formula & symmetry & functional & density of states within about 0.4 eV of the Fermi level [states/eV per atom] \\
\hline
TaMoRu3Pt3 & P-6m2 & LDA & 0.633 \\